1. a-SiO2 (4.1 OH/nm²), reaction Ru(PhEt)(Et-chd) → Ru(PhEt)* + Et-chd (Ru(PhEt)(Et-chd) = (1-ethyl-1,4-cyclohexadiene)(ethylbenzene)ruthenium) at a full inhibitor layer of (dimethylamino)trimethylsilane (bound by SiMe3(NMe2) + H* → SiC3H9* + C2H7N; 2.8 per nm²), less one molecule per cell,, cell footprint 1.45 nm², gas pressure set to 10 Pa: transition-state theory on rev-vdW-DF2//r2SCAN+rVV10 (remark: not checked against measurements; from a constrained structure, not a true saddle; one patch of a glass that a learned potential made; the constraint may raise the top; the slab has a lower form; the top is only rough; with estimated vibrations) common logarithm of the forward reaction rate coefficient (per second, from the adsorbed state) at 250 °C -18.5
2. breaking of the germanium-germanium bond in Ge(GeH3)(OH)2-GeH3 (a molecular model of germanium) by the H2F3⁻ ion in water, 3 extra explicit H2O, [etchant] = 1 M, associative pathway: ωB97M-V/C-PCM//B3LYP-D4 (remark: this method missed its lab check; ωB97M-V's barriers for Ge and SiGe are far above those from measured etch rates) effective activation Gibbs energy at 25 °C (maximum rise above the lowest preceding minimum, reactants included) 117.7 kJ mol⁻¹, log₁₀(k_TST/s⁻¹) per bond (25 °C, [etchant] = 1 M) -7.8
3. amorphous indium gallium zinc oxide with an atomic ratio of In:Ga:Zn = 1:1:4, Zn atom (neighbours O at 1.93, 1.95 and 1.99 Å; nearest metal Zn at 2.89 Å; 1.93 Å from the defect) at an O vacancy (charge +1; the missing O was bonded to 4 Zn; nearest metals Zn at 1.8 Å, Zn at 1.9 Å, Zn at 2.0 Å, Zn at 2.3 Å and Ga at 3.5 Å): LAK on r2SCAN geometries (remark: not checked against measurements; a learned potential made the glass; the isotropic part lacks core polarization; this form is never the stable one in HSE06) a_iso(⁶⁷Zn) 82.0 MHz, smallest-magnitude ⁶⁷Zn A-tensor principal component 73.0 MHz, principal ⁶⁷Zn hyperfine coupling constant of intermediate magnitude 76.0 MHz, principal value of A(⁶⁷Zn) with the largest magnitude 97.0 MHz
4. nitrided SiO2/Si(001), added O atom (bonded to 2 Si at 1.63 Å with an angle of 135°; 1.9 Å into the amorphous SiO2 from the interface) at an N dangling bond (backed by two Si) with O in place of the N (charge 0; 1.9 Å into the amorphous SiO2 from the interface) in a stack: HSE06 ΔSCF (remark: atoms' shifts narrowly missed their lab check; one small model of the interface) O 1s CLS vs. mean BE inside defect-free a-SiO2 -0.28 eV
5. molybdenum phosphide in No. 187, H(i) migration, top of the minimum-energy path for diffusion along [001], 2 P and 2 Mo in the coordination shell of H: DFT-r2SCAN d_min(H-P) 1.73 Å, d_min(H-Mo) 1.82 Å, distance from H to the nearest ideal P lattice site 1.63 Å, jump length λ of the hydrogen atom 1.80 Å
6. (2×2) phase of fcc-site O on Ir(111) at 1/4 ML coverage, C atom (bonded to 3 H and Si; one of 3 alike) of intact adsorbed SiMe3Cl, adsorbed at an areal density of 0.98/nm²: RPBE ΔSCF on r2SCAN+rVV10 geometries (remark: its lab check passed, but had no case like this; at best metastable, as a reacted form is lower; the hole is probably overscreened in this small cell) binding energy of the C 1s photoemission line (zero at the Fermi level, calibrated using one measured line) 284.21 eV
7. bare W(110) slab, surface W atom (bonded to H and 10 W, and to C of the adsorbate; level with the adsorbate-free surface's top heavy atom) beside reacted SiMe3(NHSiMe3) (split into C5H16NSi2 (on W) and CH3 (on W)), adsorbed at an areal density of 0.88/nm²: r2SCAN on r2SCAN+rVV10 geometries (remark: other products may be lower) ground-state Bader charge of W 0.14 e, final-state partial charge on W from Bader analysis, including the charge of the core hole -0.44 e
8. borophosphosilicate glass with three B and two P to 14 Si (modelled as Si28B6P4O75), reaction Si-O + HF → Si-F + H-O of one molecule with one Si-O bond, at one 1.62 Å bond picked as typical, with the attacked Si bonded to 4 O, and the leaving O to 2 Si at an angle of 143° to the bond: rev-vdW-DF2 on r2SCAN+rVV10 geometries (remark: barely checked against measurements; the glass is a bond-switching model; probably about 0.2 eV too low, to judge by coupled cluster on molecules; the highest of 2 saddles) saddle-point energy (isolated molecule + pristine glass taken as zero) 1.03 eV, barrier to reaction from the molecule's energetically most favourable state beside the bond 1.20 eV
9. the reaction RuHF4* + H* → RuF4* + H2* on Al-terminated RuAl(100): r2SCAN+rVV10//rev-vdW-DF2 (remark: the same calculation in rev-vdW-DF2 missed its lab check) activation energy relative to the separately adsorbed reactants 1.65 eV
10. two-atom system of uncharged P and Mo in free space, lowest unrestricted SCF solution located: scalar-relativistic r2SCAN net number of unpaired spins at a separation of 1.1 Å 1, net number of unpaired spins at a separation of 1.2 Å 1, net number of unpaired spins at a separation of 1.3 Å 3, net number of unpaired spins at a separation of 1.4 Å 3, net number of unpaired spins at a separation of 1.5 Å 3, net number of unpaired spins at a separation of 1.6 Å 3
11. two-atom system of uncharged Sn and Os in free space, Sn → Os (at rest), vs. E_lab, classical scattering on the repulsive part of V(r), lowest state found: scalar-relativistic r2SCAN (remark: not checked against measurements) nuclear stopping cross section per target atom at a projectile energy of 162 eV 428 eV Å², nuclear stopping cross section per target atom at a projectile energy of 487 eV 841 eV Å², nuclear stopping cross section per target atom at a projectile energy of 1624 eV 1620 eV Å², nuclear stopping cross section per target atom at a projectile energy of 4872 eV 2750 eV Å²
12. zinc-blende indium phosphide, Mg(In), N_defect = 1e20 cm^-3, charge state -1, free-carrier scattering omitted: PBEsol (partly with r2SCAN force constants) + T-matrix and Boltzmann transport (remark: the same calculation in r2SCAN missed its lab check on dopants that give free carriers; the defect's scattering is probably a little low; the change in the bonds probably reaches beyond the atoms calculated) lattice thermal conductivity at 300 K with defect scattering from force-constant changes only 35.2 W m⁻¹ K⁻¹
13. gaseous SiH3(OCH2CF3), name: (2,2,2-trifluoroethoxy)silane: PBE0-D3(BJ)//ωB97X-D3(BJ) (remark: not checked against measurements; the ion is at best metastable) adiabatic electron affinity EA_ad -0.52 eV, vertical detachment energy of the anion 1.26 eV
14. Ni(111) with adsorbed CH3CH2CHC: rev-vdW-DF2 (remark: this method missed its lab check) formation energy ΔEf with respect to gaseous CH4 and H2 2.94 eV
15. the fcc Rh(111) / 11 atomic planes of N-terminated rock-salt TiN(111) / fcc Rh(111) junction, listed from the bottom up, matched at 9:7:9 surface cells, strained by up to 1.2%, each crystal's close-packed rows turned from the last one's by 19° then 19°, the two leads twinned: DFT-r2SCAN (remark: an idealized interface) interlayer spacing between the lower Rh and the TiN 1.88 Å, shortest interfacial Rh-N distance, bottom Rh to TiN 1.98 Å, shortest interfacial Rh-Ti distance, bottom Rh to TiN 2.92 Å
16. HZO in No. 7, (V(O) + H(i)) complex, polar orthorhombic phase, Hf and Zr in alternate (001) planes, charge -1, at a 4-fold site of O, C1 symmetry, atom: the defect's H, with 1 Hf, 2 Zr and 3 O as neighbours: DFT-r2SCAN on-site force constant along the stiffest axis (all other atoms fixed) 9.36 eV/Å², middle eigenvalue of the on-site force-constant matrix with all other atoms held fixed 4.58 eV/Å², minimum principal value of the onsite force-constant tensor Φii (all other atoms clamped) 1.16 eV/Å², harmonic zero-point energy difference (H minus D) 58 meV
17. amorphous indium gallium zinc oxide with an atomic ratio of In:Ga:Zn = 5:1:6, Zn atom (neighbours O at 1.92, 2.00, 2.01 and 2.02 Å; nearest metal Zn at 2.86 Å; 3.33 Å from the defect) at an O vacancy (charge +2; the missing O was bonded to 1 In, 1 Ga and 1 Zn; nearest metals Zn at 2.4 Å, Ga at 2.7 Å, In at 2.8 Å, Zn at 3.2 Å and Zn at 3.3 Å): LAK ΔSCF on r2SCAN geometries (remark: not checked against measurements; a learned potential made the glass; without the cell's charged background, about 0.2 eV higher per unit of positive charge) Zn 2p BE shift vs. mean Zn BE of the defect-free film -0.33 eV
18. bare Ru(0001), RuO4 adsorbed on a full inhibitor layer of isopropanol (bound by iPrOH → C3H7O* + ½ H2; 3.8 per nm²), less one molecule per cell,, 1.57 nm² cell: transition-state theory on rev-vdW-DF2//r2SCAN+rVV10 (remark: not checked against measurements; with estimated vibrations) Arrhenius activation energy of molecular desorption at 250 °C 4.08 eV, log10 of the first-order rate constant for molecular desorption in s⁻¹ at 150 °C -30.9, log10 of the first-order rate constant for molecular desorption in s⁻¹ at 250 °C -21.5, log10 of the first-order rate constant for molecular desorption in s⁻¹ at 350 °C -15.3
19. clean TiN(100) surface, trimethylgallium adsorbed, slab cell with a surface area of 1.16 nm²: optB88-vdW//r2SCAN+rVV10 (remark: not checked against measurements) adsorption energy for molecular (undissociated) adsorption, negative if favourable -1.33 eV
20. dissociation of gaseous InCl(OH)2 into InCl(OH) and OH: ωB97M-V//ωB97X-D3(BJ) (remark: not checked against measurements) BDE at 0 K 3.50 eV
21. a-InGaZnO4 (6.9 OH/nm²), Cl atom (bonded to Si, and to Zn of the surface; accepting an H bond from O) of intact adsorbed SiCl4, adsorbed at an areal density of 0.86/nm²: r2SCAN+rVV10 (remark: one small patch, and a learned potential made the glass; the surface is metastable, as it has a lower form; at best metastable, as a reacted form is lower) interatomic distance between bonded Cl and Si atoms 2.33 Å, length of the Cl-Zn bond to the substrate 2.50 Å, acceptor···H separation in the H bond accepted from O–H 2.54 Å, perpendicular height above the outermost heavy atom of the adsorbate-free substrate -1.5 Å
22. w-GaN, (0001)-oriented film at +2% epitaxial strain, biaxial, uniform switching through the hexagonal layered (h-BN-type) phase: DFT (LDA) half the switched polarization along c 128.9 μC cm⁻²
23. insertion channel of the gas-phase SiCl2 + WCl5 reaction leading to W(SiCl3)Cl4: ωB97X-D3(BJ) reaction entropy change ΔS at 298 K and a pressure of 1 bar -174.3 J/(mol K), vibrational zero-point term in ΔrH 7.0 kJ mol⁻¹
24. thermal ALD of NiAl on Al/Ni-terminated NiAl(110) from NiCp(NO), then Al(N(CH3)2)3, then H2, doses: 10 Pa for 2 s then 100 Pa for 10 s then 100 Pa for 10 s, with 5 s purges: a mean-field microkinetic model on RPBE//rev-vdW-DF2 (worse than guessing on published processes) (remark: this model missed its lab check; the model has no sink for the precursor's carbon, so any that stays limits growth; saturation is unsure, as dense layers rebuild the surface; no growth of NiAl, with solid Al2O3 favoured; that may be false, as this functional puts deposition too far uphill) net growth per cycle (GPC) of Al at 300 °C 0.00 atoms/nm², net growth per cycle (GPC) of Ni at 300 °C 0.00 atoms/nm²
25. SiCl2CH3 adsorbed on Si-terminated TiSi(210) (axes b < c < a): rev-vdW-DF2 (remark: this method missed its lab check) E_form using CH4, SiH4, HCl and H2 gases as references -2.96 eV
26. diamond cubic Si in Fd-3m, Sb on Si's site next to interstitial Cl, charge 0, C1 symmetry: DFT-r2SCAN (remark: may depend on the cell's size and k-points) d(Cl–Si) at the defect 2.080 Å, total spin moment m_spin 0 μ_B
27. gas-phase reaction SiH3N(C(CH3)(NCH(CH3)2))(CH(CH3)2) → HiPr-amd + SiH2, HiPr-amd: N,N'-diisopropylacetamidine: CCSD(T)//PBE0-D3(BJ) (remark: not checked against measurements) ΔH_298K of reaction 267.2 kJ mol⁻¹
28. a-Al2O3 (7.2 OH/nm²), surface O atom (bonded to H and 2 Al; donating an H bond to O; 2.5 Å below the adsorbate-free surface's top heavy atom) beside intact adsorbed SiCl4, adsorbed at an areal density of 0.90/nm²: HSE06 ΔSCF on r2SCAN+rVV10 geometries (remark: its lab check passed, but had no case like this; one small patch, and a learned potential made the glass; the surface is metastable, as it has a lower form; a bond of the surface opens) O 1s core ionization energy (relative to the vacuum level of the surface with no adsorbate, calibrated using one experimental peak) 538.10 eV, O 1s relative binding energy (substrate line set to zero) 2.11 eV
29. elementary step CH2C(O)CHC(CH2)O* → CH2C(O)CHC(CH)O* + H* on N-covered Rh(111) with 4.0 preadsorbed N atoms per nm², lateral cell area: 1.01 nm²: harmonic transition-state theory on optB88-vdW//rev-vdW-DF2 (remark: the same calculation in rev-vdW-DF2 missed its lab check on clean surfaces' barriers) log10 of the rate constant of the forward reaction in s⁻¹ at 200 °C 0.9, log10 of the rate constant of the forward reaction in s⁻¹ at 300 °C 3.2, log10 of the rate constant of the forward reaction in s⁻¹ at 400 °C 4.8, log10 of the backward rate constant in site⁻¹ s⁻¹ at 300 °C and unit coverages 9.8
30. Si substituting for Mo at the coincidence interface of tetragonal MoSi2(110) with N-terminated wurtzite AlN(000-1), one antisite atom per 0.71 nm², matched at 4:9 surface cells, rotated by 0.1°, AlN strained by -2.8% and -3.1%: RPBE (remark: the same calculation in r2SCAN missed its lab check; an idealized interface, with no sites tried inside the AlN; the conductor would break within itself first; the fracture surfaces are metastable; includes a transfer of charge that parted faces wouldn't have) Rice–Wang change in the work of separation per antisite atom on the AlN fracture surface (negative if embrittling) -5.29 eV
31. reaction Pt(MeCp)(CH3)2* → Pt(MeCp)(CH3)* + CH3* on Pt(111): rev-vdW-DF2 d(Pt–C) at the transition state for the bond being cleaved 2.19 Å, rigid-slab imaginary frequency at the first-order saddle point, given as a positive number 259 cm⁻¹, q_Bader(ads) at the TS 0.26 e, ZPVE correction to the forward barrier height -0.07 eV
32. dissociative ionization of gaseous GeHBr into GeBr + H⁺ + 2 e⁻ by electron impact: PBE0-D3(BJ)//ωB97X-D3(BJ) (remark: not checked against measurements) thermochemical threshold Eth(0 K) 16.30 eV